Simulation summary

* carborundum (P63mc), 1/3[1-100](0001) slip, 6H stacking, cut between the closely spaced atomic planes (glide set), compressed by 3% along the plane normal, with the work term for that stress held constant: PBEsol on r2SCAN geometries (remark: not checked against measurements) unstable stacking fault energy γ_usf with relaxation only normal to the slip plane 3216 mJ/m², generalised stacking fault energy at complete slip, with relaxation restricted to the normal direction 3.4 mJ/m²